{"compound": "amorphous mixed oxide of indium, gallium and zinc in the atomic proportions 1:3:6", "system": "O atom (neighbours Zn at 2.03 Å (which has 4 O), Zn at 2.03 Å (4 O), In at 2.15 Å (5 O), In at 2.15 Å (4 O); 3.0 Å from the defect) at an O vacancy (charge +1; the missing O was bonded to 3 In and 1 Zn; nearest metals In at 2.3 Å, Zn at 2.5 Å, In at 2.5 Å, In at 2.6 Å and In at 3.0 Å)", "method": "LAK on r²SCAN geometries", "remark": "not checked against measurements; a learned potential made the glass; it may ionize in a larger cell; this form is never the stable one in HSE06", "¹⁷O Fermi contact term [MHz]": -138, "principal ¹⁷O HFCC (smallest in magnitude) [MHz]": -127, "principal ¹⁷O hyperfine coupling constant of intermediate magnitude [MHz]": -127, "largest-magnitude principal value of the ¹⁷O hyperfine tensor [MHz]": -160}
{"compound": "aluminum-doped germanium (Fd-3m) with a substitutional dopant concentration of 2.0×10²⁰ cm⁻³ (0.463 at.%)", "system": "periodic array of neutral dopants, at the undoped r2SCAN lattice, no spin-orbit coupling, conduction band edge taken at L", "method": "r2SCAN", "remark": "not checked against measurements", "band velocity at EF normalised to the undoped value after correction for band folding by the dopant array": 0.99, "unfolded spectral weight at the Fermi level [%]": 98, "site-projected band weight on Al (Fermi surface) [%]": 0.5, "projected weight of the undoped band on the atom to be replaced, at the Fermi surface [%]": 0.5}
{"compound": "triclinic HfO₄Zr", "space_group": "P-1", "system": "carbon at the zirconium position, an ordered alloy", "method": "r²SCAN with HSE06 band edges", "remark": "a charge may not be stable; the host's gap may be too narrow", "(2−/1−) double acceptor level above the valence band [eV]": 4.49, "(2−/1−) double acceptor level below the conduction band [eV]": 0.88}
{"compound": "a-Si₃N₄ slab terminated by NH₂ (4.3 nm⁻²) and NH (4.3 nm⁻²)", "system": "reaction Mo(CO)6 → MoC6O6(NH2)* (in which the surface's Si-N bond parts, with what it took from the surface in brackets) at a full inhibitor layer of trichloro(propyl)silane (bound by Si(nPr)Cl3 + H* → SiC3H7Cl2* + HCl; 2.6 per nm²), 1.16 nm² cell", "method": "r²SCAN+rVV10", "remark": "an unconfirmed saddle; one patch of a glass that a learned potential made; the slab has a lower form", "TS bond length of the reacting O–Si pair [Å]": 2.08, "TS bond length of the reacting C–N pair [Å]": 1.49, "TS bond length of the reacting Si–N pair [Å]": 2.09}
{"compound": "rutile modification of TiO₂", "system": "(110) film strained 50% of the way to the lattice of MoO2, space group Imma, the ideal rutile cell's axes a ≤ b", "method": "LDA", "remark": "the same calculation in PBEsol on the r2SCAN+rVV10 structure missed its lab check", "electronic contribution to the permittivity along a": 6.94, "optical dielectric constant along the b axis": 6.94, "cc component of the high-frequency dielectric tensor ε∞": 8.65}
{"compound": "the reaction Ti(CH3)* → Ti* + CH3* on N/Ti-terminated TiN(100)", "method": "RPBE//rev-vdW-DF2", "remark": "this method puts whole depositions too far uphill", "ΔE of reaction with adsorbates at infinite separation [eV]": 0.88}
{"compound": "amorphous SiO₂ surface bearing 4.1 OH groups per nm²", "system": "reaction MeSO3H → O3SMe* + H* (by O-H scission, opening one of the surface's Si-O bonds; MeSO3H = methanesulfonic acid), 1.45 nm² cell", "method": "optB88-vdW//r²SCAN+rVV10", "remark": "r2SCAN+rVV10 missed its lab check on barriers; a lower path may exist; one patch of a glass that a learned potential made; the slab has a lower form", "surface reaction barrier starting from the adsorbed state [eV]": 1.31, "apparent barrier (transition state vs. separated reactants) [eV]": -0.04}
{"compound": "N2H4 adsorbed on hydroxylated anatase TiO2(001), with 4.7 terminal OH per nm²", "system": "coverage 0.78 per nm², intact", "method": "rev-vdW-DF2//r²SCAN+rVV10", "remark": "not checked against measurements; the real surface's reconstruction is left out", "energy of adsorption, negative when adsorption is favorable [eV]": -0.96}
{"compound": "elementary step SiF₂CH₃* + * → CH₃* + SiF₂* on Mo(110)", "method": "rev-vdW-DF2", "remark": "this method missed its lab check", "Ea from the adsorbed reactant [eV]": 0.55}
{"compound": "gaseous Cu(hfac)(vtms)", "system": "name: (hexafluoroacetylacetonato)(vinyltrimethylsilane)copper", "method": "PBE0-D3(BJ)//ωB97X-D3(BJ)", "remark": "not checked against measurements", "vertical first electron affinity [eV]": 0.91, "EA (adiabatic) [eV]": 1.44, "anion vertical detachment energy [eV]": 1.85}
{"compound": "amorphous mixed oxide of indium, gallium and zinc in the atomic proportions 1:1:4", "system": "O atom (bonded to 1 Ga and 3 Zn; 3.97 Å from the defect) at an O vacancy holding one H (charge +1; as H on metal; the missing O was bonded to 4 Zn; nearest metals Zn at 1.9 Å, Zn at 2.1 Å, Zn at 2.4 Å, Zn at 2.8 Å and Zn at 2.9 Å)", "method": "HSE06 on r²SCAN geometries", "remark": "such values missed their lab check; a learned potential made the glass", "C_Q(¹⁷O) [MHz]": -1.44}
{"compound": "gaseous Zn(OMe)⁺", "system": "cation of: methoxozinc", "method": "ωB97M-V//ωB97X-D3(BJ)", "remark": "the ion is at best metastable", "lowest-energy spin multiplicity": 1}
{"compound": "amorphous Sc₂O₃ network", "system": "reaction Sc-O + H2O → Sc-OH + H-O of one molecule with one Sc-O bond, at one 2.11 Å bond picked for a low transition state and for a low product, with the attacked Sc bonded to 6 O, and the leaving O to 4 Sc at angles of 101°, 104° and 113° to the bond", "method": "r²SCAN on r²SCAN+rVV10 geometries", "remark": "barely checked against measurements; a learned potential made the glass; probably about 0.2 eV too low, to judge by coupled cluster on molecules; the search is unsure in glasses with a metal; the attacked bond doesn't fully break", "ETS (vs. free gas + empty glass) [eV]": 0.11, "activation energy Ea from the lowest-energy pre-reaction state at the bond [eV]": 0.59}
{"compound": "amorphous Si2N2O with 1.7 NH2, 3.4 OH and 3.4 NH per nm²", "system": "etch step (*NH)2(*O)Si(OH) + HF(g) + H2O(g) → (*NH)(*O)SiF(OH) + *NH2 + H2O(g) (HF breaking the Si-N back bond, with H2O as the proton's relay), at the Si that starts bonded to O at 1.62, O at 1.66, N at 1.70 and N at 1.73 Å, whose 1.73 Å bond breaks, 1.18 nm² cell", "method": "HSE06-D3(BJ)//r²SCAN+rVV10", "remark": "its edge-sharing tetrahedra may be unusually reactive; one patch of a glass that a learned potential made; one site of one small amorphous model; the surface is metastable, as it has a lower form", "calculated thin-slab band gap including surface states after the reaction step and removal of any gaseous product [eV]": 5.22, "E_HOMO of the reacted slab (E_vac = 0, any gas product removed) [eV]": -6.29, "slab LUMO energy vs. vacuum after reaction, with any gas-phase product removed [eV]": -1.07}
{"compound": "gas-phase reaction Cu(acac)2 + H2 → CuH(acac) + Hacac", "system": "acac: acetylacetonato", "method": "ωB97M(2)//PBE0-D3(BJ)", "remark": "not checked against measurements; the saddle lies below the separated products; oxidative addition wasn't searched", "one-step activation enthalpy at 298 K relative to the separated reactants [kJ/mol]": 132.5}
{"compound": "formation of the IrF⁺/O⁻ ion pair in electron collisions with free IrOF molecules", "method": "B2GP-PLYP-D3(BJ)//ωB97X-D3(BJ)", "remark": "not checked against measurements; includes a large, rough spin-orbit shift", "0 K thermochemical threshold energy [eV]": 14.21}